Formula & Symmetry & System & Theory & N(E) within ~0.2 eV of EF [states/eV per atom] \\
\hline
BaIr4Ge6 & I-42m & (001) surface, 9.0 Å film & r2SCAN-L & 0.442 \\
Pd2AsTe & P-6m2 & - & MGGAC & 0.543 \\